Calculated properties

| Crystal | Space group | Case | Functional | Remark | Result |
|---|---|---|---|---|---|
| orthorhombic ordered Sc$_{0.25}$Al$_{0.75}$N | Pmm2, #25 | Si incorporated on the Al sublattice (Si$_{\mathrm{Al}}$) (site 1 of 2), 16.7% Si | PBE | - | lattice constant a 3.160 Å; lattice constant b 6.441 Å; lattice constant c 4.472 Å; mean distance from the doped site to its 4 nearest neighbours 1.797 Å; change in volume per atom -1.791 % |
| beta-MgAgSb | P4/nmm, #129 | neutral Mg on the Ag site (Mg$_{\mathrm{Ag}}$), 24-atom cell, from the pure elements | PET-OMAD-S (machine-learned potential) | - | formation energy -0.4 eV |
| monoclinic RuLa$_2$LiO$_6$(010) surface | P2$_1$/c, #14 | 8.7 Å film | PBE | not the ground state | surface energy 1.0 J/m² |
| tetragonal ordered CdTe$_{0.5}$S$_{0.5}$ | P$\bar{4}$m2, #115 | - | r2SCAN+D3(BJ) | - | bulk modulus 51 GPa |